Computed values

An O atom (bonded to 2 In and 1 Ga; 2.55 Å from the defect) at an O vacancy holding one H (charge -1; as H on metal; the missing O was bonded to 3 In and 1 Zn; nearest metals Zn at 1.7 Å, In at 2.0 Å, In at 2.3 Å, In at 2.3 Å and Zn at 3.0 Å) in non-crystalline InGaZnO4 was studied in r2SCAN (remark: not checked against measurements; a learned potential made the glass; it may ionize in a larger cell; metals trap two of the electrons, and in HSE06 such forms are almost never as stable as charge +1; without the cell's charged background, about 0.2 eV higher per unit of positive charge; with the core hole its sign may differ), where its O 1s binding energy shift in the initial-state approximation, relative to the O mean in the pristine film equals -0.27 eV and its change in the atom's initial-state O 1s binding energy on introducing the defect equals -0.17 eV.
Within r2SCAN, an O atom (bonded to 3 Ga; 2.68 Å from the defect) (the lower in shift of 2 such) at an O vacancy holding one H (charge -1; as H on metal; the missing O was bonded to 3 Ga; nearest metals Ga at 1.1 Å, Ga at 1.6 Å, Ga at 2.5 Å, Ga at 3.1 Å and Ga at 3.4 Å) in non-crystalline Ga2O3 (remark: not checked against measurements; a learned potential made the glass; metals trap two of the electrons, and in HSE06 such forms are almost never as stable as charge +1; without the cell's charged background, about 0.2 eV higher per unit of positive charge; with the core hole its sign may differ) is found to have an O 1s binding energy shift in the initial-state approximation, relative to the O mean in the pristine film of -0.36 eV and a change in the atom's initial-state O 1s binding energy on introducing the defect of -0.57 eV.
Within r2SCAN, an O atom (bonded to 2 In, 1 Ga and 1 Zn; to 1 In, 1 Ga and 1 Zn without the defect; 2.81 Å from the defect) at an O vacancy (charge 0; the missing O was bonded to 1 In, 1 Ga and 1 Zn; nearest metals Ga at 1.5 Å, Zn at 1.7 Å, In at 2.4 Å, Zn at 3.2 Å and In at 3.7 Å) in amorphous In-Ga-Zn oxide (In:Ga:Zn = 5:1:6) (remark: not checked against measurements; a learned potential made the glass; with the core hole its sign may differ) is found to have an O 1s binding energy shift in the initial-state approximation, relative to the O mean in the pristine film of 0.17 eV and a change in the atom's initial-state O 1s binding energy on introducing the defect of -0.05 eV.
Within r2SCAN, an O atom (bonded to 3 In and 1 Ga; 2.89 Å from the defect) at an O vacancy holding one H (charge +1; as H on metal; the missing O was bonded to 3 In; nearest metals In at 2.0 Å, In at 2.2 Å, In at 2.5 Å, Ga at 3.4 Å and In at 3.4 Å) in a-InGaO (In:Ga = 1:1) (remark: not checked against measurements; a learned potential made the glass; without the cell's charged background, about 0.2 eV higher per unit of positive charge; with the core hole its sign may differ) is found to have an O 1s binding energy shift in the initial-state approximation, relative to the O mean in the pristine film of 0.50 eV and a change in the atom's initial-state O 1s binding energy on introducing the defect of 0.11 eV.